| compound | symmetry | method | result |
|---|---|---|---|
| cubic Y₁₂Co₆Ni | Im3̄ | DFT-r2SCAN | magnetic Curie temperature 166 K; mean-field ordering temperature 347 K; Weiss temperature 347 K; width of the magnon spectrum 304 meV |
| triclinic Co(SO₄)₂ | P1 | r²SCAN+U | electron DOS mass mde 10 m₀; effective density of states in the conduction band at room temperature 8e+20 per cm³; E(next same-spin CB) − E(lowest CB) 0.17 eV; separation between Ec↑ and Ec↓ 0.79 eV; mh* 18 m₀; effective hole mass for density of states calculations 9.3 m₀ |